Computed values

PBE run on titanium molybdenum nitride (TiMoN₂) (P6₃/mmc, no. 194), (112̄0)-oriented surface, 4.3-Å-thick slab finished: D(E) averaged from about 0.2 eV below to about 0.2 eV above E_F = 0.782 states/eV per atom
HSE06@PBE run on NaCl-type lithium iodide, (001)-oriented surface, 8.9-Å-thick slab finished: computed band gap = 5.2 eV; vs measured: bulk LiI (Fm-3m): band gap 5.9 eV
PBE run on 2H-WTe2 (P63/mmc), sheet, 3 layers finished: average electron effective mass = 0.45 m0
SCAN run on molybdenum disilicide (Fmmm, no. 69), biaxially strained by +0.75% in the (110) plane finished: D(E) averaged from about 0.4 eV below to about 0.4 eV above E_F = 0.097 states/eV per atom
PBEsol run on zirconium dichloride, two-dimensional crystal finished: electron affinity = 3.0 eV
HSE06 run on SnS (Pnma), (010) surface, 4.0 Å film finished: computed band gap = 1.8 eV; vs measured: bulk SnS (herzenbergite, Pnma): band gap 1.1 eV (indirect)
r²SCAN run on CoIr (P4/mmm) (remark: doubtful: the cell and its end members may not have kept one structure) finished: mixing energy relative to Ir and Co in the Fm3̄m structure = 94.40 meV atom⁻¹
TASK run on BST50 (Cm, no. 8) finished: computed band gap = 2.8 eV; vs measured: Ba0.5Sr0.5TiO3 (alloy, Pm-3m): optical gap 3.96 eV (film)